Computed values

DFT (LDA) run on tetragonal ordered AlP0.5As0.25Sb0.25 (P-42m) finished: C13 = 55.34 GPa, C33 = 113.7 GPa, C44 = 54.00 GPa, Poisson's ratio (Voigt–Reuss–Hill average) = 0.262, theoretical Vickers hardness (Hv, empirical model) = 6.400 GPa, longitudinal sound velocity vl (polycrystalline) = 6.236 km s⁻¹
PET-MAD-S 1.6 (machine-learned potential) run on Cs2FI (R-3m) finished: atomic volume = 39 Å³/atom
B3LYP run on RbCaScN2 (P-4m2) finished: computed Eg (direct) = 2.572 eV
DFT-r2SCAN run on hexagonal NaNiO2 (sodium nickel dioxide) (P63/mmc) finished: net magnetic moment μ = 0.2 Bohr magnetons per atom
SevenNet-0+D3(BJ) (machine-learned potential) run on RbBF4 (Cmcm) finished: GH = 4.17 GPa, E_Hill = 11.48 GPa, Poisson's ratio (Voigt–Reuss–Hill average) = 0.376, longitudinal sound velocity vl (polycrystalline) = 2.818 km s⁻¹, polycrystalline transverse sound velocity = 1.256 km s⁻¹, elastic Debye temperature θD = 160.9 K
DFT-PBE run on tetragonal CrN (chromium(III) nitride) (I4/mmm) (remark: doubtful) finished: density of states within about 0.4 eV of the Fermi energy = 0.554 states/eV per atom
DFT-PBEsol run on orthorhombic Hf2Ti5N7 (Immm), -3.6% biaxial strain in the (001) plane, other dimensions held finished: avg. NN distance rNN = 2.069 Å, minimum first-shell coordination distance d_min of Hf = 2.079 Å, longest Hf–neighbour distance in the first coordination sphere = 2.213 Å
DFT-r2SCAN run on orthorhombic Na12Au2CuAgO8 (Amm2) finished: ΔHf = -1.2 eV per atom
PBE+U run on orthorhombic Rb3NaV2O7 (C2221) finished: unit cell dimension a = 6.586 Å, b = 10.50 Å, c lattice constant = 14.80 Å
WC run on B2 TiZn (Pm-3m), +1.6% biaxial strain in the (001) plane (remark: without LO-TO splitting) finished: highest-frequency Γ mode without LO–TO splitting = 235 cm^-1
optB88-vdW run on orthorhombic ordered PbTe0.5S0.5 (Ima2) (remark: doubtful) finished: density of states within about 0.2 eV of the Fermi energy = 0.136 states/eV per atom
MACE-MPA-0 (machine-learned potential) run on trigonal NiGeS2 (P-3m1) finished: C11 = 106.2 GPa, C12 = 60.47 GPa, C13 = 73.85 GPa, C33 = 159.5 GPa, C44 = 20.54 GPa